DFT results

| Crystal | Space group | experiment | Method | ΔE<sub>f</sub> [eV/atom] |
|---|---|---|---|---|
| ThLi<sub>2</sub>O<sub>3</sub> | C2/c | - | r2SCAN | -2.9 |
| NiMn<sub>2</sub>Te | Cmme | - | r2SCAN | -0.3 |
| LaCoO<sub>4</sub>B | Pm | - | r2SCAN | -2.6 |
| Ca9Sb6O2 | I4/m | - | r²SCAN+rVV10 | -1.6 |
| BeFe<sub>2</sub>Ti | Fm-3m | - | r2SCAN | 0.0 |
| Fe<sub>2</sub>ThGe<sub>2</sub> | I4/mmm | - | r2SCAN | -0.4 |
| wurtzite lithium fluoride | P6<sub>3</sub>mc | LiF (Fm-3m): formation enthalpy = -610 kJ/mol, or -3.16 eV/atom (298 K) | r2SCAN | -3.1 |
| ferric fluoride (FeF<sub>3</sub>) | P6/mmm | FeF3 (R-3c): formation enthalpy = -1041.8 kJ/mol (powder, 298.15 K, gas equilibrium measurements) | r²SCAN+U | -2.6 |
| Mg2NiCo2Se5 | P-4m2 | - | r2SCAN | -0.7 |
| CoBe<sub>2</sub>S<sub>3</sub> | I-4m2 | - | r2SCAN | -1.0 |
| Mn4Co3Ni2Al6 | I4/mmm | - | r2SCAN | -0.4 |
| BaLaFe2O5 | P4/mmm | - | r²SCAN+U | -2.6 |
| MnK<sub>2</sub>Te<sub>2</sub> | Ibam | - | r2SCAN | -1.1 |
| BaAl2O4 | I-4 | BaAl2O4 (P63): formation enthalpy = -557.88 kcal/mol (298 K) | r2SCAN | -3.3 |
| tapiolite-(Mn) (manganese(II) tantalate) | - | - | r2SCAN | -2.9 |
| Co<sub>2</sub>KSe<sub>2</sub> | I4/mmm | - | r2SCAN | -0.6 |